We ran DFT-r2SCAN on YPd2Ga3 (space group P6/mmm) and found that its shortest Pd–Ga bond length is 2.62 Å and its shortest Y–Pd bond length is 3.06 Å.
We ran DFT-r2SCAN on the Nb-Rh-Ir compound NbRhIr$_{4}$ (space group Cmmm) and found that its average Bader volume of Nb is 11.1 Å³, its average Bader volume of Rh is 14.1 Å³ and its average Bader volume of Ir is 15.6 Å³.
We ran DFT-r2SCAN on layered hexagonal MoMgN$_{2}$ and found that its ab-plane effective electron mass is 0.43 m_0.
When K2Ca4Si8O21 (space group P-1) is calculated with DFT-r2SCAN, the V$_{zz}$ at the K nucleus is -2.26 ×10²¹ V/m², the (V$_{xx}$ − V$_{yy}$)/V$_{zz}$ at the K site is 0.44, the magnitude of e²qQ/h at the K site is 3.30 MHz and the highest NQR transition frequency for K is 1.70 MHz.
We ran DFT-r2SCAN on the La-Ir-Ga compound LaIrGa$_{5}$ (space group P4/mmm) and found that its mean net atomic charge of La from Bader analysis is 1.28 e, its mean net atomic charge of Ir from Bader analysis is -1.42 e and its mean net atomic charge of Ga from Bader analysis is 0.03 e.
When Zn$_{2}$Si$_{2}$SbAs$_{3}$ (space group C2) is calculated with r²SCAN shifted to the HSE06 gap, the zero-frequency electronic refractive index is 3.35, the high-frequency relative permittivity is 11.3, the optical constant n at 589 nm is 4.06, the long-wavelength Δn is 0.088, the birefringence Δn at 589 nm is 0.264 and the direct absorption onset at α = 1 μm⁻¹ is 1.56 eV.
When CaPdSn (space group P-62m) is calculated with DFT-r2SCAN, the electronic density of states at the Fermi level N(E$_{F}$) is 0.43 per eV per atom.
When the Cu-Ga-Al compound Cu$_{8}$GaAl$_{2}$ (space group C2/m) is calculated with DFT-r2SCAN, the absorption cross section per particle volume (C$_{abs}$/V) for a small sphere immersed in water, 400 to 700 nm is 21 μm²/μm³ and the absorption cross section per particle volume (C$_{abs}$/V) for a small sphere immersed in water, 700 to 1350 nm is 1.9 μm²/μm³.